Mo6NbV2W3 (space group Cmmm, no. 65), (010) slab, t_film = 4.7 Å / DFT (r2SCAN) / mean nearest-neighbour distance: 2.541 Å / geometric slab thickness excluding atomic radii: 3.057 Å / shortest nearest-neighbor distance: 2.475 Å
FeNi3 (space group P63/mmc, no. 194), (0001) slab, t_film = 8.0 Å / DFT (r2SCAN) / mean nearest-neighbour distance: 2.447 Å / geometric slab thickness excluding atomic radii: 6.006 Å / shortest nearest-neighbor distance: 2.445 Å
Pd8Cu (space group I4/mmm), (110) surface, 17.3 Å film / DFT (r2SCAN) / mean nearest-neighbour distance: 2.692 Å / geometric slab thickness excluding atomic radii: 15.41 Å / shortest nearest-neighbor distance: 2.675 Å
Sc3Si2Zn4 (space group P-62m, no. 189), (10-10) slab, t_film = 22.2 Å / DFT (r2SCAN) / mean nearest-neighbour distance: 2.600 Å / geometric slab thickness excluding atomic radii: 21.36 Å / shortest nearest-neighbor distance: 2.494 Å